First-principles data

Zr2TiRh5 (space group Pbam) | r2SCAN meta-GGA | volume 15.7 Å³ per atom
Na6InBr8 (space group Fm-3m) | r2SCAN+rVV10 | volume 27.3 Å³ per atom
Fe2Co2NiIrAl2 (space group P-4m2) | r2SCAN meta-GGA | volume 12.2 Å³ per atom
Ti4TaNi5Sn5 intermetallic (space group R3m) | r2SCAN meta-GGA | volume 17.2 Å³ per atom
NaIrIn5 (space group P4/mmm) | r2SCAN meta-GGA | volume 23.0 Å³ per atom
cubic LiRhO2 | r2SCAN meta-GGA | volume 9.5 Å³ per atom
Zr3NbAl8 intermetallic (space group R3m) | r2SCAN meta-GGA | volume 17.1 Å³ per atom
Ba3Ga2Al3 intermetallic (space group P6_3/mmc) | r2SCAN meta-GGA | volume 28.2 Å³ per atom
CoSn intermetallic (space group Pnma) | r2SCAN meta-GGA | volume 17.0 Å³ per atom
Ca2O(SO4) (space group C2/m) | r2SCAN meta-GGA | volume 13.6 Å³ per atom
Pt2AuBi8 intermetallic (space group C2/m) | r2SCAN+rVV10 | volume 27.7 Å³ per atom
Ca2Mg3Ir2 intermetallic (space group C2/m) | r2SCAN meta-GGA | volume 21.5 Å³ per atom
FrMg4Bi2Sb (space group P4/mmm) | r2SCAN+rVV10 | volume 32.9 Å³ per atom
SrAu3Sn2 (space group C2/m) | r2SCAN meta-GGA | volume 23.1 Å³ per atom
Ti2PtSi2 (titanium platinum silicide) (space group P4/mbm) | r2SCAN meta-GGA | volume 14.7 Å³ per atom
Li10ZnP4S16 (space group P1) | r2SCAN meta-GGA | volume 19.9 Å³ per atom